We ran band alignment (HSE06, as a correction to r2SCAN) on the (201) O₆SrTa₂ surface (Pnma, orthorhombic) and found that its ΔEc vs cubic SiC (HSE06) is 1.96 eV, its HSE06 valence band offset (hole barrier) from cubic SiC is 0.64 eV and its lowest carrier injection barrier from cubic-phase SiC calculated with HSE06 for the lowest-energy facet is 0.64 eV.

When Ca3RuO (Pm-3m) is calculated with r2SCAN, the volume per atom is 21 A^3/atom.

When the (211) Al₄PtSr surface (Pmma, orthorhombic) is calculated with r2SCAN, the work function φ is 3.9 eV.

We ran PBEsol on the (10-16) surface of Pt2ZrAl (P63/mmc) and found that its work function φ is 4.0 eV.